* Co3Pd (No. 12), -1.5% (001) biaxial strain: MACE-MPA-0 (machine-learned potential) volume 12.0 Å³ per atom
* LuPdIn (No. 189), -2% (0001) biaxial strain: r2SCAN+SOC density of states within about 0.2 eV of the Fermi level 0.593 states/eV per atom
* TaS2, 2D sheet, biaxially strained in plane by +4%: PET-OMat-S (machine-learned potential) (remark: without LO-TO splitting) top optical phonon 377 cm⁻¹
* Ca2NF (No. 164): PBE lattice constant a 3.477 Å, lattice constant c 6.162 Å, density 2.912 g/cm³, mean distance to the nearest neighbour 2.463 Å
* Mn2P2O7 (No. 14), +1.6% (001) biaxial strain: MACE-MPA-0 (machine-learned potential) (remark: not the ground state) energy relative to the unstrained cell 2.638 meV/atom, mean in-plane stress, positive in tension 2.147 GPa
* SnCO4 (No. 5), at p = 7.5 GPa: PET-OMAD-S (machine-learned potential) volume 9.9 Å³ per atom
* wurtzite AlAs (No. 186): GW (G0W0@LDA) calculated band gap 2.20 eV [experiment: AlAs (F-43m): band gap 2.17 eV (298 K)]
* FePt (No. 221): LDA (remark: not the ground state) calculated band gap 0.00 eV [experiment: FePt (P4/mmm): band gap 0 eV (metallic, no gap)]